| Compound | Case | Functional | Remark | Result |
|---|---|---|---|---|
| polar Pca2₁ phase of ZrO<sub>2</sub> with 9.38 cat.% Ce | cell and ions relaxed to zero stress, single Zr<sub>29</sub>Ce<sub>3</sub>O<sub>64</sub> SQS cell | HSE06 on r2SCAN+rVV10 geometries | not checked against measurements | calculated band gap (counting any defect levels) 3.94 eV |
| La-doped layered hexagonal GaN (33.3% of cation sites, layers held flat) | wz (0001) in-plane lattice, ε<sub>∥</sub> = 0%, 1 SQS, Ga<sub>32</sub>La<sub>16</sub>N<sub>48</sub> | r2SCAN+rVV10 | the same calculation in HSE06 missed its lab check | calculated band gap (counting any defect levels) 1.10 eV |
| 180° domain wall on (010) in polar orthorhombic (Pca21) HfO<sub>2</sub> | with the tetragonal pattern reversed and the polar layers shifted by half a cell, at +1% biaxial strain across the polar axis | r2SCAN+rVV10 | not checked against measurements | calculated band gap (of a single domain, on the supercell's k-mesh) 4.97 eV; calculated band gap (with the walls, on the supercell's k-mesh) 4.28 eV; valence band edge relative to a single domain's 0.46 eV; conduction band edge relative to a single domain's -0.24 eV |
| zinc and silicon co-doped AlN, hexagonal BN-like polymorph with planarity enforced, 8.33% and 8.33% of cation sites respectively | wz (0001) in-plane lattice, ε<sub>∥</sub> = 0%, 1 SQS, Al<sub>40</sub>Zn<sub>4</sub>Si<sub>4</sub>N<sub>48</sub> | PBEsol | the same calculation in HSE06 missed its lab check | calculated band gap (counting any defect levels) 3.09 eV |
| polar orthorhombic HfO<sub>2</sub> (space group Pca2_1) with 6.25% of the cations replaced by Lu and 6.25% by Ta | cell and ions relaxed to zero stress, single Hf<sub>28</sub>Lu<sub>2</sub>Ta<sub>2</sub>O<sub>64</sub> SQS cell | HSE06 on r2SCAN+rVV10 geometries | not checked against measurements | calculated band gap (counting any defect levels) 5.39 eV |
| wurtzite-structure AlN with 16.7% of its cation sites occupied by In | (0001) film, biaxial strain ε = -2%, one quasi-random cation arrangement in an Al<sub>40</sub>In<sub>8</sub>N<sub>48</sub> cell | HSE06 on r2SCAN+rVV10 geometries | this method missed its lab check | calculated band gap (counting any defect levels) 4.28 eV |
| zinc blende Al0.67Sc0.33N with Mg on 8.33% of the cation sites and O on 8.33% of the anion sites | stress-free, one quasi-random Al28Sc16Mg4N44O4 cell | HSE06 on r2SCAN+rVV10 geometries | this method missed its lab check | calculated band gap (counting any defect levels) 3.79 eV |
| Sc-doped layered hexagonal AlN (41.7% of cation sites, layers held flat) | wz (0001) in-plane lattice, ε<sub>∥</sub> = -2%, 1 SQS, Al<sub>28</sub>Sc<sub>20</sub>N<sub>48</sub> | r2SCAN+rVV10 | the same calculation in HSE06 missed its lab check | calculated band gap (counting any defect levels) 1.58 eV |